| Compound | Space group | Case | Theory | Remark | Result |
|---|---|---|---|---|---|
| LaTa3O9 | Pnma | - | r2SCAN | - | density 8.65 g/cm³; formation energy with respect to competing phases -3 meV/atom; cohesive energy E$_c$ 7.42 eV per atom |
| tetragonal KMgIn$_3$ | I-4m2, no. 119 | - | r2SCAN | - | density 4.64 g/cm³; formation energy with respect to competing phases 21 meV/atom; cohesive energy E$_c$ 2.17 eV per atom; N(E$_F$) 0.41 per eV per atom |
| tetragonal Co$_5$SiB$_2$ | I4/mcm, no. 140 | - | r2SCAN | - | atomic volume 9.2 Å³ per atom |
| orthorhombic Tm$_3$Ir$_2$Si$_3$ | Cmcm, no. 63 | - | r2SCAN | 4f levels left out | theoretical VBM–CBM gap 0.00 eV |
| L10 FePd | - | face: (0 0 1) | r2SCAN | - | {001} Wulff area fraction 7 % |
| orthorhombic SrCaZn | Pnma, no. 62 | - | r2SCAN | - | atomic volume 36.7 Å³ per atom |
| monoclinic BaP$_2$ | P2$_1$/c, no. 14 | - | r2SCAN+rVV10 | - | theoretical VBM–CBM gap 0.72 eV |
| hexagonal Zr$_{10}$Al$_3$Sb$_3$ | P-62m, no. 189 | - | PBEsol | - | average surface energy of the equilibrium crystal shape 1.76 J/m²; percentage of total facet area from the dominant form in the equilibrium morphology 33 %; equilibrium crystal shape (ECS) flatness 1.08; elongation ratio of the Wulff shape 1; sphericity of the equilibrium crystal shape 0.97; E$_{form}$ (5 nm NP) -0.326 eV per atom |
| BaPt2Zn9 | I41/amd | (210) surface | r2SCAN | - | E$_{vac}$ − E$_F$ 3.61 eV |
| tetragonal Ti$_4$CN$_3$ | I4/mmm, no. 139 | - | r2SCAN | - | net spin moment 0.00 μB per atom |
| trigonal Ti$_2$In$_4$N | P-3m1, no. 164 | no spin | r2SCAN | - | enthalpy of formation -0.62 eV per atom |
| Ca2Ta2O7 | Fd-3m | interstitial As | r2SCAN, against HSE06's band edges | - | donor transition level below the conduction band minimum 1.27 eV; acceptor ionization energy ΔE$_A$ from the valence band edge 2.48 eV; trap depth of the deepest defect level, relative to the nearest band edge 1.64 eV |
| cubic PrPt$_2$ | Fd-3m, no. 227 | interstitial hydrogen atom | r2SCAN | 4f moments left out | H binding energy (one added atom) -0.43 eV; lattice volume expansion due to a single hydrogen interstitial 5.0 Å3; change in total cell magnetisation on addition of one hydrogen atom 0.00 Bohr magnetons |
| rhombohedral Zn$_3$BeS$_4$ | R3m, no. 160 | - | r2SCAN+U, scaled to measurement | - | r²SCAN+U emission energy E$_{em}$ of Mn²⁺ 2.10 eV |
| rhombohedral SrGa$_2$Sb$_2$O$_7$ | R32, no. 155 | (10-14) facet | r2SCAN+rVV10 | - | surface energy per unit area 0.93 J/m² |
| orthorhombic ordered Cd$_{0.25}$Zn$_{0.75}$O | Pmn2$_1$, no. 31 | (120) facet | r2SCAN | - | surface energy per unit area 1.06 J/m² |
| tetragonal ordered CdTe$_{0.8}$Se$_{0.2}$ | I-4, no. 82 | neutral selenium vacancy | r2SCAN+rVV10 | - | M$_{tot}$(with vacancy) − M$_{tot}$(pristine) 0.00 Bohr magnetons |
| CaLaMnNbO6 | Pc | - | r2SCAN+U | - | maximum local magnetic moment 4.19 Bohr magnetons; μ$_{0M}$ 0.00 T; ferromagnetic stabilization energy relative to the lowest competing magnetic order -7 meV per magnetic atom |
| orthorhombic YAu | Cmcm, no. 63 | - | r2SCAN+rVV10 | - | net spin moment 0.00 μB per atom |
| cubic Mo$_3$Co$_3$C | Fd-3m, no. 227 | (111) facet | r2SCAN | - | hydrogen adsorption energy calculated with the r²SCAN functional -1.01 eV |
| monoclinic Li$_4$Cu$_3$Mn$_5$O$_{16}$ | C2/m, no. 12 | - | r2SCAN | the magnetic order is undecided | maximum local magnetic moment 2.53 Bohr magnetons; μ$_{0M}$ 0.43 T; absolute value of the spin polarization at E$_F$ 100 %; ferromagnetic stabilization energy relative to the lowest competing magnetic order -50.7 meV per magnetic atom |
| cubic Fe$_2$CoSn | F-43m, no. 216 | - | r2SCAN | - | lowest energy change on exchanging the positions of two dissimilar atoms -0.33 eV |
| SrCoRuO5 | P21/c | - | r2SCAN+U | - | atomic volume 12.5 Å³ per atom |
| rhombohedral PbGe$_2$I$_6$ | R-3, no. 148 | - | r2SCAN+rVV10 | - | atomic volume 37.8 Å³ per atom |